First-principles data

Th(NO3)2(OH)2·2H2O (C2/c) by GW (G₀W₀@r²SCAN) → theoretical Eg 7.38 eV
RuNaFr2F6 (Fm-3m) by HSE06 hybrid DFT → theoretical Eg 2.66 eV
MgGeBr4 (R-3m) by HSE06 hybrid DFT → theoretical Eg 3.17 eV
TlNaCs2I4 (P2/m) by HSE06 hybrid DFT → theoretical Eg 4.02 eV